crystal, case, method, Cl-H distance (breaking bond) [Å], Cl-H Mayer bond order (breaking bond), Rh-Cl distance (forming bond) [Å], Rh-Cl Mayer bond order (forming bond), Rh-H distance (forming bond) [Å], Rh-H Mayer bond order (forming bond)
transition state for the oxidative addition reaction RhCl3 + HCl → RhHCl4 in the gas phase, triplet path, ωB97X-D3(BJ), 1.78, 0.30, 2.26, 0.78, 1.54, 0.67